Computed values

We ran r²SCAN+rVV10 on a Hf atom (bonded to 4 N, and to 2 Si of the surface) of intact adsorbed Hf(NEtMe)4 on unpassivated silicon (100) in the p(2×2) tilted-dimer structure (surface concentration Γ = 0.42 nm⁻²) and found that its distance from Hf to its nearest bonded N neighbour is 2.04 Å, its max. Hf-N bond distance is 2.40 Å, its shortest Hf–Si bond length to the surface is 2.98 Å, its longest Hf–Si bond length to the surface is 3.17 Å and its perpendicular height above the outermost heavy atom of the adsorbate-free substrate is 2.0 Å.